First-principles data

Within r²SCAN, trigonal ZnCo2N2 (P-3m1) is found to have a cell volume per atom of 9.2 Å3/atom.
Within r²SCAN+rVV10, tetragonal NaSrTeF (P4/nmm) is found to have a K0 of 40 GPa.
Si at the Te position (Si_{Te}) in monoclinic GaAlTe2 (Cm) was studied in r²SCAN+rVV10, against HSE06's band edges, where its acceptor ionisation energy (EA − EV) equals 0.85 eV and its depth of the deepest CTL from the closest band edge equals 0.85 eV.
Interstitial H in Cu2GeS3 (Imm2) was studied in r²SCAN, against HSE06's band edges, where its formation energy of H_i⁺ at the VBM equals 1.22 eV.
monoclinic Hf4TlC3Bi (P2_1/m) was studied in PBEsol, where its enthalpy of formation equals -0.73 eV/atom.
Within r²SCAN, orthorhombic Ba4Sc6O13 (Iba2) is found to have an enthalpy of formation of -3.49 eV/atom.
h-ZrRuP (P-62m) was studied in r²SCAN, where its cell volume per atom equals 15.2 Å3/atom.
Fe7Co (Im-3m) was studied in r²SCAN, where its cell volume per atom equals 11.5 Å3/atom.
NaPd7 (P63/mmc) was studied in r²SCAN, where its ρ equals 10.50 g/cm3, its decomposition energy ΔEd (compound minus competing phases) equals 27 meV per atom, its cohesive energy equals 3.76 eV/atom and its DOS at EF equals 1.13 per eV per atom.
Within r²SCAN+rVV10, orthorhombic Y8Bi7Te9 (Pmm2) is found to have a ρ of 7.81 g/cm3, a decomposition energy ΔEd (compound minus competing phases) of 22 meV per atom, a cohesive energy of 4.36 eV/atom and a DOS at EF of 0.16 per eV per atom.
A neutral O vacancy defect (Vac_{O}) in tetragonal Mn2TiO6 (P4_2/mnm) (oxygen-rich environment) was studied in r²SCAN, where its defect formation energy equals 2.68 eV.
Within r²SCAN, orthorhombic ZrPt2Cu (Pmmn) is found to have a magnetic moment of 0.00 μB/atom.
Within HSE06, orthorhombic AgAsO3 (Pnn2) is found to have a calculated minimum direct band gap of 1.44 eV.
monoclinic S4O11 (P2_1) was studied in r²SCAN, where its magnetic moment equals 0.00 μB/atom.
Within r²SCAN, orthorhombic Sm2O2(CO3) (samarium dioxycarbonate) (Pbcn) is found to have a K0 of 104 GPa.
Within r²SCAN, the (111) orthorhombic MoAlSi surface (Fdd2) is found to have a specific surface energy of 2.20 J/m2.
Within HSE06, tetragonal InAlSb2 (I-42d) is found to have an enthalpy of formation of -0.26 eV/atom.
Within HSE06, monoclinic BiMg16Zr7O32 (P2/m) is found to have a calculated band gap of 1.50 eV.
Within r²SCAN, trigonal Ti20PtCu16P24Te8 (P-3m1) is found to have an enthalpy of formation of -0.77 eV/atom.
monoclinic PbGe7O16 (C2) (NSP calculation) was studied in HSE06, where its ρ equals 4.12 g/cm3.
The (211) surface of Ti2FeCo3Si2 (Pn-3m) was studied in r²SCAN, where its specific surface energy equals 2.68 J/m2.
Within r²SCAN, rhombohedral Mn2O3 (dimanganese trioxide) (R-3) is found to have a magnetic moment of 0.00 μB/atom.
monoclinic Sc2Co3Al9 (C2/c) was studied in r²SCAN, where its K0 equals 128 GPa.
trigonal Zn2Ti5N4 (P-3m1) was studied in r²SCAN, where its K0 equals 188 GPa.
Within r²SCAN, a neutral O vacancy defect (Vac_{O}) in monoclinic Gd2Pd2O7 (P2_1) (oxygen-rich environment) is found to have a defect formation energy of 0.94 eV.
triclinic In13Ge2B2As15S64 (P1) was studied in HSE06, where its calculated band gap equals 2.29 eV.
Th4AgHg (I422) was studied in r²SCAN+rVV10, where its cell volume per atom equals 28.3 Å3/atom.
Within r²SCAN, triclinic Gd16Si7O36(AsO4) (P1) is found to have a ρ of 6.81 g/cm3.
Within r²SCAN+D4, triclinic WTe5S4O30 (P-1) is found to have a ρ of 4.77 g/cm3.
monoclinic Ba2Ru3O10 (C2/m) was studied in r²SCAN, where its magnetic moment equals 0.01 μB/atom.
triclinic Hf4Zr16O37S (P1) was studied in r²SCAN, where its enthalpy of formation equals -3.57 eV/atom.
orthorhombic Na2SiO3 (sodium metasilicate) (Cmc2_1) was studied in HSE06, where its enthalpy of formation equals -2.43 eV/atom. When it is measured, the formation enthalpy is -1561.4 kJ/mol (single crystal, 298.15 K, solution calorimetry).